Simulation summary

Within harmonic transition-state theory on optB88-vdW//rev-vdW-DF2, the reaction SiF3CH3* → SiF2CH3* + F* on Si/Ti-terminated C54-TiSi2(131) (axes a < b < c) (remark: the same calculation in rev-vdW-DF2 missed its lab check on barriers; DFT didn't follow the whole path) is found to have a log10 of the forward rate constant in s⁻¹ (200 °C) of 9.0, a log10 of the forward rate constant in s⁻¹ (300 °C) of 9.6, a log10 of the forward rate constant in s⁻¹ (400 °C) of 10.0, a log10 of the backward rate constant in s⁻¹ (300 °C, per site at unit coverages) of 1.3 and a log10 of the reaction probability per collision from the gas (300 °C) of -0.1.
Within DD-PBE0 on HSE06 geometries, Al on Zr's site next to N on O's site in HfZrO4 (Pc) (polar orthorhombic phase, Hf and Zr in alternate (001) planes, charge -1, spin 1/2, on the O site with 1 Hf and 2 Zr at a mean 2.11 Å, about C1 symmetry, nucleus: Hf with 6 O at 2.02 to 2.32 Å and 1 N at 2.22 Å, 2.22 Å from the atom with the most spin) is found to have a net spin on the atom (in its Voronoi cell) of -0.003 electrons.
Within r2SCAN+rVV10, a shorted FeCAP made of (001)-oriented Pca21 Hf₀.₅Zr₀.₅O₂ and (111)-oriented, titanium-terminated TiN electrodes (8 cation planes thick, ordered alloy, rock-salt TiN strained to fit the film, single domain, polarization counted from cubic fluorite, with Al in place of all the outermost cations and 1/2 O removed for each outermost cation at its top interface, at the bottom electrode) (remark: this method missed its lab check; an interface reacted; includes any change in the interface's bonding) is found to have a change in the electron barrier on polarization switching (pointing away from the electrode minus toward it) of 0.51 eV and an effective screening length of 0.051 Å.
gaseous Hf(OMe)4(NMe3) (name: tetramethoxo(trimethylamine)hafnium) was studied in G0W0@ωB97X-D3(BJ)//ωB97X-D3(BJ) (remark: not checked against measurements), where its binding energy of occupied level 19 (counted from the highest, with levels of like energy grouped) equals 23.2 eV, its binding energy of occupied level 20 (counted from the highest, with levels of like energy grouped) equals 29.0 eV and its binding energy of occupied level 21 (counted from the highest, with levels of like energy grouped) equals 29.4 eV.
Within rev-vdW-DF2, the band of the Hf-C stretch of CH3 bonded to Hf (mixed with the torsion of OH bonded to Si; one mode per cell) at the reacting site after the step O-H* + Hf(MeCp)2Me(OMe) → O-Hf(MeCp)2Me* + MeOH on hydroxylated α-cristobalite SiO₂(101) (single silanols, 4.9 OH/nm²) (lateral cell size 1.6 nm²) (remark: the product may have lower forms) is found to have a mean length of the stretching bonds of 2.271 Å.
Within rev-vdW-DF2//r2SCAN+rVV10, the reaction NH3(g) → N(surface) + 3/2 H2(g) on initially bare Ru(10-10), after adsorbing 1.1 N per nm² (0.92 nm² cell) (remark: r2SCAN+rVV10 missed its lab check; r2SCAN+rVV10's magnetism here may be an artefact) is found to have a mean reaction energy (from zero up to this coverage) of 0.10 eV.
The ligand transfer F* + SiCl(CH3)3 → Cl* + SiF(CH3)3, which hands Cl to a top Ga atom (originally bonded to 5 F) on GaF₃(011̄2) surface at its five-coordinated site (lateral cell area of 2.01 nm²) was studied in rev-vdW-DF2//r2SCAN+rVV10 (remark: not checked against measurements; the ligand ends on another atom), where its reaction energy (from the separated reactants to the separated products) equals -0.60 eV and its desorption energy of the gaseous product equals 0.65 eV.
Within HSE06 at r2SCAN's lattice, the Si_Al–Sc_Al complex in AlN (charge -1, C1 symmetry, atom: the defect's Si, with 3 N, 1 Al and 1 Sc as neighbours) is found to have a single-atom (Einstein) wavenumber (stiffest axis, with all other atoms held) of 558 cm-1.